Formula; Space group; Case; Functional; Remark; Result; experiment
PdNi4In; F-43m; -; DFT-HSE06; -; bulk modulus B0 176 GPa; -
CaMnCl6; C2; -; r2SCAN+rVV10; -; largest local magnetic moment (spin contribution) 2.993 Bohr magnetons; -
Au4Ag3Al; P4/mmm; neutral silver monovacancy (site 1 of 2), 32-atom cell; AM05; -; density of states within about 0.4 eV of the Fermi energy 0.290 states/eV per atom; -
LaHBr2; P63/mmc; sheet, 2 layers; HSE06+D3; -; E_vac − E_VBM 7.8 eV; -
La2NiAu2; C2/m; -; DFT-r2SCAN; -; "unit-cell parameter a 11.28 angstrom; b lattice parameter 4.028 angstrom; c lattice constant 11.86 angstrom; calculated density 10.02 g/cc; mean nearest-neighbour (NN) spacing 2.741 angstrom; conventional unit cell angle β 116.1 deg"; -
Ti4NiZn(110); P4/mmm; 6.3 Å film; DFT-r2SCAN; -; surface formation energy 1.9 J/m2; -
Hf2S3Te; C2/m; 2D sheet, 2 layers; r2SCAN-L; -; electron affinity χ 4.8 eV; -
HfTi4C5; I4/m; -; DFT-PBEsol; -; enthalpy of formation -0.9 eV atom⁻¹; -
Mn5FeC2; Pmn2_1; -; DFT-r2SCAN; doubtful: it includes the strain energy of another functional's geometry; energy of mixing ΔE_mix (reference states: Mn3C and Fe3C, both in space group Pnma) 51.34 meV/atom; -
cubic KBiO3; Pn-3; neutral oxygen monovacancy (2-fold site), 60-atom cell, from the pure elements; DFT-r2SCAN; -; defect formation energy 1.9 eV; -
PdSe6I2; -; bismuth atom occupying a selenium lattice site (site 2 of 3) in a sheet, 1 in 24; HSE06+D3(BJ); doubtful: a missing or small moment may come from starting with too little spin, or none; electron work function 4.8 eV; -
GeBi4S7; Cm; antimony atom occupying a bismuth lattice site (site 2 of 4), 1 in 12; DFT-HSE06; doubtful: it includes the strain energy of another functional's geometry; substitution energy E_sub 0.2 eV; -
Sr4ZnIn; -; (110) surface slab, about 8 Å thick; DFT-PBEsol; -; "unit-cell parameter a 5.591 angstrom; b lattice parameter 14.17 angstrom; mean nearest-neighbour (NN) spacing 3.331 angstrom; thickness between the outermost atoms 5.737 angstrom"; -
BaAu2GaAl; I-4m2; -; DFT-r2SCAN; -; enthalpy of formation -0.6 eV atom⁻¹; -
Y6SiS5; C2/m; Se substituting for S (site 2 of 3), 20% Se; TM; -; density of states within about 0.4 eV of the Fermi energy 0.380 states/eV per atom; -
Cu2SbTe3(010); Cc; 14.7 Å film; mBEEF; -; electron work function 5.2 eV; -
GeAs2; Pbam; 2D sheet, 1 layer; HSE06+D3(BJ); -; "theoretical min. direct gap 1.849 eV; harmonic mean of the directional hole effective masses 0.569 m₀"; bulk GeAs2 (orthorhombic GeAs2 type, Pbam): band gap = 1.06 eV
TaNbMo2C4; Cm; -; DFT-HSE06; -; theoretical VBM–CBM gap 0.0 eV; -
InGa4P4As(010); Cm; 3.9 Å film; DFT-PBEsol; -; E_vac − E_VBM 5.5 eV; -
TaNb7N4; P3m1; -; r2SCAN+SOC; -; density of states within about 0.4 eV of the Fermi energy 0.421 states/eV per atom; -
BaSi6; Cmcm; gallium atom occupying a silicon lattice site (site 2 of 3), 1 in 36; DFT-HSE06; -; substitution energy E_sub -0.5 eV; -
Be2CdSe3; Fdd2; -; DFT-HSE06; -; mean atomic volume 20 Å^3/atom; -
NaCrSi2O6; C2/c; neutral sodium antisite on the chromium site, 40-atom cell; DFT-r2SCAN; -; theoretical E_gap (HOMO-LUMO) 0.155 eV; -
HfTi3C2N2; R3m; (11-20) surface, 7.7 Å film; HSE12; -; electron work function 3.3 eV; -
Be8S7O; Imm2; -; DFT-r2SCAN; -; theoretical VBM–CBM gap 3.2 eV; -
Pt2NiCu5; R3m; -; EAM (force field); -; "shear modulus (VRH average) 44.29 GPa; VRH Young's modulus 120.8 GPa; second-order elastic constant C11 228.1 GPa; second-order elastic constant C12 122.6 GPa; second-order elastic constant C13 96.94 GPa; second-order elastic constant C33 239.9 GPa"; -
BaPtCu; P-6m2; Sr substituting for Ba, 1 in 8; DFT (LDA); doubtful: it includes the strain energy of another functional's geometry; substitution energy E_sub -0.1 eV; -
Ti2NiAl3; -; (10-10) surface slab, about 9 Å thick (on the ordered crystal's own axes), with Si for the outermost Al; WC; -; "density of states within about 0.2 eV of the Fermi energy 0.957 states/eV per atom; spin polarization ratio near the Fermi energy -8.21 %; largest local magnetic moment (spin contribution) 0.639 Bohr magnetons"; -
Sn7C; P-43m; -; HISS; -; theoretical VBM–CBM gap 0.0 eV; -
W2Mo4C5Si; P3m1; antimony atom occupying a silicon lattice site, 1 in 4; rVV10; -; density of states within about 0.4 eV of the Fermi energy 0.378 states/eV per atom; -
breyite (CaSiO3); P-1; indium atom occupying a calcium lattice site (site 3 of 3), 1 in 6; DFT (LDA); doubtful: it includes the strain energy of another functional's geometry; substitution energy E_sub 5.5 eV; -
CaAg3Ga3(010); P2_1/m; 4.4 Å film; DFT-PBEsol; -; density of states within about 0.2 eV of the Fermi energy 0.515 states/eV per atom; -